HSE run on V_O–2H complex near the interface of a-Al2O3 on a-InGaZn4O7, 0.4 Å into the amorphous Al2O3 from interface 2 (remark: one site in one model; a nearby site is lower; a lower state of another sort isn't counted; includes a wider rearrangement of the stack; an unsure charge correction; a lower structure may be missing; the passivant doesn't stay bonded at the defect; not checked against measurements) finished: interstitial-H binding energy (positive if bound) relative to 2 separate H_i 4.5 Å into amorphous Al2O3, Fermi energy at the a-InGaZn4O7 VBM = -1.58 eV, binding energy relative to 2 separated H interstitials 4.5 Å deep in amorphous Al2O3 (positive for binding), with the Fermi level at the a-InGaZn4O7 midgap = -1.58 eV, E_b (positive = bound) vs. 2 isolated interstitial H atoms 4.5 Å into a-Al2O3, E_F at the CBM of a-InGaZn4O7 = -1.58 eV